{"formula": "NiCoO₄", "sg": "Amm2, #38", "xc": "DFT-LDA", "formation energy [eV per atom]": -1.06}
{"formula": "zinc tin nitride", "sg": "P6̄m2, #187", "xc": "DFT-LDA", "remark": "doubtful: it includes the strain energy of another functional's geometry", "formation energy [eV per atom]": 0.49}
{"formula": "HfSiN₂O", "sg": "Cm, #8", "xc": "DFT-LDA", "remark": "doubtful: it includes the strain energy of another functional's geometry", "formation energy [eV per atom]": -2.09}
{"formula": "PtZrS₂Se₂", "sg": "P3̄m1, #164", "xc": "optB88-vdW", "remark": "doubtful: it includes the strain energy of another functional's geometry", "formation energy [eV per atom]": -1.03}
{"formula": "InPdAu₂", "sg": "P4/mmm, #123", "xc": "PET-MAD-S 1.6 (machine-learned potential)", "formation energy [eV per atom]": -0.30}
{"formula": "Ti₃LiS₆", "sg": "P3̄m1, #164", "xc": "PBE+D3(BJ)", "formation energy [eV per atom]": -1.50}
{"formula": "AlGaIn₂S₅O", "sg": "Cm, #8", "xc": "DFT (r2SCAN)", "formation energy [eV per atom]": -1.00}
{"formula": "NaLiS2", "sg": "P-6m2", "xc": "MS2", "remark": "doubtful: it includes the strain energy of another functional's geometry", "formation energy [eV per atom]": -0.97}
{"formula": "RuPtO4", "sg": "Cmmm", "xc": "DFT (PBEsol)", "formation energy [eV per atom]": -0.87}
{"formula": "Tl4C3", "sg": "R-3m", "xc": "PBE+D3(BJ)", "remark": "doubtful: it includes the strain energy of another functional's geometry", "formation energy [eV per atom]": 1.59}
{"formula": "Ga3PSb2", "sg": "P3m1", "xc": "DFT (PBEsol)", "formation energy [eV per atom]": -0.15}
{"formula": "ZnNiPCl", "sg": "I-4m2", "xc": "MACE-MPA-0 (machine-learned potential)", "formation energy [eV per atom]": -0.25}
{"formula": "ordered Ta₀.₇₅Nb₀.₂₅Co₂", "sg": "R3m, #160", "xc": "DFT (PBE)", "formation energy [eV per atom]": -0.20}
{"formula": "LaTaO4", "sg": "P-4m2", "xc": "DFT-LDA", "formation energy [eV per atom]": -3.34}
{"formula": "BiPb₂PS₆", "sg": "C2/m, #12", "xc": "PET-MAD-S 1.6 (machine-learned potential)", "formation energy [eV per atom]": -0.25}
{"formula": "ordered Ga₀.₅Al₁.₅BN₃", "sg": "P3m1, #156", "xc": "DFT (r2SCAN)", "remark": "doubtful: it includes the strain energy of another functional's geometry", "formation energy [eV per atom]": -1.01}